Calculated properties

InGaAs$_{2}$, slab model of the (100) surface, approximately 12 Å in thickness, {11-20}-oriented with respect to the parent hexagonal axes by PBE+D4 => IP 4.98 eV
AlIn$_{3}$Se$_{4}$ [P1, triclinic], 2D form, number of layers: 4 by rVV10 (remark: doubtful) => IP 5.53 eV
chromium(III) oxide chloride, 2D form by HSE06 => IP 7.42 eV
WMoTe4 [Pmma], sheet, 2 layers by r2SCAN => IP 4.86 eV